First-principles data

harmonic transition-state theory on optB88-vdW//rev-vdW-DF2 run on adsorbed HI + adsorbed Cl → adsorbed HCl + adsorbed I over Ru(0001) (remark: the same calculation in rev-vdW-DF2 missed its lab check on barriers; a lower minimum lies just before the saddle) finished: lg(k_f/s⁻¹) at 200 °C, site-normalised, unit coverages = 12.1, lg(k_f/s⁻¹) at 300 °C, site-normalised, unit coverages = 12.1, lg(k_f/s⁻¹) at 400 °C, site-normalised, unit coverages = 12.2
harmonic transition-state theory on optB88-vdW//rev-vdW-DF2 run on *CH3C(CH3)OH → *CH3C(CH3)O + *H over Mo(110) (remark: the same calculation in rev-vdW-DF2 missed its lab check on barriers) finished: log10 of the rate constant of the forward reaction in s⁻¹ at 200 °C = 7.5, log10 of the rate constant of the forward reaction in s⁻¹ at 300 °C = 8.5, log10 of the rate constant of the forward reaction in s⁻¹ at 400 °C = 9.2, log10 of the reverse rate constant in s⁻¹ at 300 °C, per site at unit coverages = -4.5
harmonic transition-state theory on RPBE//rev-vdW-DF2 run on the reaction cyclo[CCCHCHCHCH]* → cyclo[CCCCHCHCH]* + H* on Rh(211) finished: log10 of the rate constant of the forward reaction in s⁻¹ at 200 °C = 3.7, log10 of the rate constant of the forward reaction in s⁻¹ at 300 °C = 5.4, log10 of the rate constant of the forward reaction in s⁻¹ at 400 °C = 6.6, log10 of the reverse rate constant in s⁻¹ at 300 °C, per site at unit coverages = 4.1
harmonic transition-state theory on optB88-vdW//rev-vdW-DF2 run on *CCHCH2CCCH2CH2CO → *CCHCHCCCH2CH2CO + *H over Ir(211) (remark: the same calculation in rev-vdW-DF2 missed its lab check on barriers) finished: log10 of the rate constant of the forward reaction in s⁻¹ at 200 °C = 5.9, log10 of the rate constant of the forward reaction in s⁻¹ at 300 °C = 7.1, log10 of the rate constant of the forward reaction in s⁻¹ at 400 °C = 8.0, log10 of the reverse rate constant in s⁻¹ at 300 °C, per site at unit coverages = 0.3